Calculated properties

compound  symmetry  functional  permittivity at 633 nm (ε1)  permittivity at 633 nm (ε2)
orthorhombic Mg3AgGa4  Immm, no. 71  r2SCAN  -20  25
tetragonal Ta4Nb3Fe  P4/mmm, no. 123  r2SCAN  -7.2  19
NiAgSn6  R-3  r2SCAN  -28  28
orthorhombic SrPd2Ge  Pmmn, no. 59  r2SCAN  -0.27  11
tetragonal Pd2SbO6  P42/mnm, no. 136  r2SCAN  4.4  3.0
monoclinic La3NiAg  C2/m, no. 12  r2SCAN  -7.3  20
tetragonal TbCuAs2  P4/nmm, no. 129  r2SCAN  2.3  12
orthorhombic LaSiP  Cmcm, no. 63  r2SCAN  9.2  7.6
tetragonal Ta2MnFeIr2Zn2  P-4m2, no. 115  r2SCAN  8.8  19
orthorhombic Y2Al3Sn  Pmm2, no. 25  r2SCAN  -0.76  26
monoclinic NaAgCl5  C2/c, no. 15  r²SCAN+rVV10  3.8  2.2
orthorhombic La3NiRh2InSn2  Amm2, no. 38  r2SCAN  0.75  22